We ran DFT-HSE06 on ordered Mg0.25Zn0.25Hg0.5S (No. 121) (on the lattice of MgCdHg2S4) and found that its calculated minimum direct energy gap is 1.660 eV.